Computed values

crystal; symmetry; case; method; theoretical band gap [eV]; expt.
Al2Te3; Cc; (010) surface, 12.7 Å film; sX-LDA; 1.42; bulk Al2Te3 (phase not stated): band gap 2.5 eV
TcAg2Br6; R-3; freestanding sheet, 2 layers; MS-B86bl; 0.00; -